r2SCAN meta-GGA gives a neutral oxygen vacancy (V_O) in CsAlSiO4 (Pnma, no. 62) a change of the net moment by a vacancy of 0.00 μB.
r2SCAN+U gives LaFe12O19 (P63/mmc) a net moment of 0.6 μB/atom.
r2SCAN+rVV10 gives Li2CeCl6 (P-31m, no. 162) a bulk modulus of 17 GPa.
r2SCAN+rVV10 gives antiperovskite Ca3TlN a shear modulus of 39 GPa and a Young's modulus of 95 GPa.
DFT-LDA gives the (31-3) surface of YAl3N4 (Cm) a surface energy of 1.5 J/m2.
HSE06 hybrid DFT gives Hg4CdTeSe4 (I-4m2) a volume of 31 Å³/atom.
r2SCAN+U+rVV10 predicts that the (111) surface of CuMnVO4 (Cmcm) has a surface energy of 0.9 J/m2.
r2SCAN meta-GGA predicts that Li4Sr3P4 (Immm) has a volume of 20 Å³/atom.
r2SCAN+rVV10 predicts that NaCrSe2 (R-3m, no. 166) has an energy of formation of -1.1 eV/atom.
r2SCAN meta-GGA gives Rh2SnAs(010) (P21/c, no. 14) a work function of 4.6 eV.
r2SCAN meta-GGA predicts that Co4Si (P-1, no. 2) has an elongation of the equilibrium shape of 1, a flatness of the equilibrium shape of 1.042, a mean surface energy of the equilibrium shape of 2.08 J/m² and a formation energy of a 5 nm particle of 0.061 eV per atom.
DFT-LDA predicts that Y3GaN2 (P63/mmc, no. 194) has an energy of formation of -1.5 eV/atom.
DFT (PBEsol) gives hafnium tin carbide MAX phase(10-12) a work function of 3.7 eV.
r2SCAN meta-GGA predicts that Cu7Ge (Fm-3m) has a shear modulus of 48 GPa and a Young's modulus of 130 GPa.
r2SCAN meta-GGA predicts that Tl2Cu2Zr3S8 (C2/m, no. 12) has a net moment of 0.0 μB/atom.
RPA, on RPBE's structures predicts that ZrPd7As2(001) (I4/mmm, no. 139) has an adsorption energy of H in the RPA of -0.14 eV, an adsorption energy of CO in the RPA of -0.77 eV and an adsorption energy of H less that of CO in the RPA of 0.64 eV.
BEEF-vdW, on RPBE's structures predicts that the (0001) surface of HoNiCu4 (P-6m2) (slab: large) has an adsorption energy of Cl by BEEF-vdW of -1.95 eV, an adsorption energy of OH by BEEF-vdW of -1.27 eV and an adsorption energy of Cl less that of OH by BEEF-vdW of -0.68 eV.
r2SCAN meta-GGA predicts that Y16Rh15As(111) (Fm-3m, no. 225) has a surface energy of 1.4 J/m2.
r2SCAN meta-GGA predicts that Ba3Np2O7 (I4/mmm, no. 139) has an energy of formation of -3.3 eV/atom.
HSE06 hybrid DFT predicts that Ag2PbSe2S (Cmc21, no. 36) has a computed least direct gap of 0.08 eV.
r2SCAN meta-GGA predicts that Be35Sn(CN2)36 (I-42m, no. 121) has an energy of formation of -0.5 eV/atom.
r2SCAN+rVV10 predicts that AsSe2(001) (C2, no. 5) has a surface energy of 0.2 J/m2.
RPBE gives the (211) surface of W2B (I4/mcm) a work function of 4.6 eV.
RPBE gives D019 Mn3Ge(10-10) an adsorption energy of H by RPBE of -0.38 eV, an adsorption energy of OH by RPBE of -0.22 eV and an adsorption energy of H less that of OH by RPBE of -0.16 eV.
r2SCAN meta-GGA gives BaY2PtO5 (P4/mbm, no. 127) a volume of 14 Å³/atom.
r2SCAN meta-GGA gives LiBiO2 (Pbcm, no. 57) a computed band gap of 2.0 eV.
r2SCAN meta-GGA gives Ti4VGa3(100) (I4/mmm, no. 139) a surface energy of 2.0 J/m2.
r2SCAN meta-GGA predicts that barium metatantalate(010) (Pbam, no. 55) has a surface energy of 0.9 J/m2.
r2SCAN meta-GGA gives Ba(C2H2O4)(C2O4)·2H2O (C2/c) a net moment of 0.0 μB/atom.
the study of doping limits (r2SCAN, against HSE06's band edges) gives ZnO (F-43m) a n-type doping limit below the conduction-band bottom of -2.05 eV and a p-type doping limit above the valence-band top of -0.01 eV.
r2SCAN meta-GGA gives W2Si (I4/mcm, no. 140) a mean energy of a set of vacancies of 1.85 eV.
r2SCAN meta-GGA gives TiCuAl2(111) (P4/mmm, no. 123) a surface energy of 1.9 J/m2.